Calculated properties

With DFT-r2SCAN, we obtain for an interstitial Mn atom (Mn_i) in GaAl7N8 (space group Cm) (an ordered alloy) (remark: this charge state isn't settled) a Bader charge of the Mn atom in charge state +2 of 0.81 e and a Bader charge of the Mn atom in charge state -1 of 0.32 e.